{"formula": "Σ5(210)[001] symmetric tilt GB in fcc Ag", "xc": "r2SCAN", "nearest-neighbor Ag-Ag distance (shortest) [angstrom]": 2.69}